Crystal, Symmetry, System, observed, Functional, Remark, Result
Al1 B2 Re2, Cmmm, -, -, DFT (PBEsol), -, formation energy -0.24 eV/atom
Mo2 P1, I4_1/amd, -, -, PET-OMat-S (machine-learned potential), -, formation energy 0.16 eV/atom
Ni3 O6 Se1, R3, -, -, DFT (r2SCAN), not the ground state, volume 9.7 Å³/atom
GeTi3Se8, P-4m2, at 1 GPa, -, DFT (PBEsol), -, density of states within about 0.4 eV of the Fermi level 0.424 states/eV per atom
cubic Rb2SnBr6, -, -, -, DFT (PBE), without LO-TO splitting, highest zone-center phonon frequency 198 cm-1
Fe5 Mn1, P2/m, under biaxial strain of -0.5% in the (010) plane, -, MEAM (force field), -, "energy relative to the unstrained cell 0.631 meV/atom; mean in-plane stress, positive in tension -1.719 GPa"
Hf1 Nb2 Si4 W1, Pm, -, -, PET-OMat-S (machine-learned potential), -, lowest optical phonon at the zone centre (negative if imaginary) 114.7 cm⁻¹
O4 Ti1 V1, I-4m2, relaxed from I-4m2, -, PBEsol+U, -, density of states within about 0.2 eV of the Fermi level 0.514 states/eV per atom; spin polarisation near the Fermi level 100 %; largest spin moment on one atom 1.154 μB
B4 Fe7 Ni1, Amm2, external pressure of 10 GPa, -, DFT (PBEsol), -, net magnetic moment 1.02 μB/atom
Al1 Ga3 P3 Sb1, R3m, -, -, DFT (PBE), -, calculated smallest direct gap 0.540 eV
bromellite (BeO), -, -, "C33 494 GPa (bromellite, 298 K), C44 148 GPa (bromellite)", DFT (PBE), -, elastic constant C33 461.9 GPa; elastic constant C44 136.9 GPa
Ge4 S1 Se2 Te1, Pm, under biaxial strain of +0.5% in the (001) plane, -, DFT (PBE), -, calculated band gap 0.71 eV
Ag2 Co3 Cu1, P3m1, under biaxial strain of +0.8% in the (0001) plane, -, EAM (force field), -, "energy relative to the unstrained cell 1.267 meV/atom; mean in-plane stress, positive in tension 1.854 GPa"
W4Se5Te3, Cm, -0.8% biaxial strain in the (100) plane, -, PBE+D3(BJ), -, calculated band gap 0.78 eV
Bi2 Ge2 S1 Te4, Cm, -, -, DFT (PBE), -, volume 32.3 Å³/atom
ordered In0.25Ga0.75Se, P3m1, -, -, LAK, -, calculated smallest direct gap 1.450 eV